DFT results

- tetragonal ZrHf$_2$SiO$_8$ (I-4): DFT (r2SCAN) formation enthalpy -3.56 eV/atom
- rhombohedral scandium lithium copper oxide (Sc$_2$LiCuO$_4$) (R-3m), periodic 2/2 multilayer: DFT (r2SCAN) formation enthalpy -2.87 eV/atom
- orthorhombic hafnium titanium nitride (HfTi$_2$N) (Cmmm): MS2 (remark: doubtful: it includes the strain energy of another functional's geometry) formation enthalpy -1.06 eV/atom
- monoclinic ordered SnS$_{0.5}$Te$_{1.5}$ (Cm): DFT (r2SCAN) (remark: doubtful: it includes the strain energy of another functional's geometry) formation enthalpy -0.18 eV/atom